DFT results

Q: What does HSE12 give for Mo substituting for Sn in α-SnO [P4/nmm] (1 in 16) (remark: doubtful: differences from other cells or methods may come from unequal k-meshes, smearings or other settings)?
A: The highest spin moment of any atom is 2.199 μ_B.

Task: estimate the DFT (PBEsol) result for BiInTe2 [Cm].
Answer: arithmetic mean of the Voigt and Reuss shear moduli 15.49 GPa, VRH-averaged elastic modulus E 39.88 GPa, ν_VRH 0.288, longitudinal wave velocity of the polycrystalline aggregate 2.675 km/s, speed of sound (shear waves, polycrystal) 1.460 km/s and θD from the mean sound velocity 151.0 K

Q: What does TM give for Ir2ZnGa [P4/mmm] (remark: doubtful: it includes the strain energy of another functional's geometry)?
A: The formation energy from the elements is -0.39 eV/atom.

Task: estimate the DFT (r2SCAN) result for VNb3Ta2Ge4 [Amm2].
Answer: calculated density 10.07 g/cm^3, average nearest-neighbor distance 2.580 Å, a-axis lattice constant 3.493 Å, unit-cell edge length b 9.695 Å, c-axis lattice parameter 9.562 Å and mean interatomic distance between niobium and its 6 nearest neighbouring atoms 2.687 Å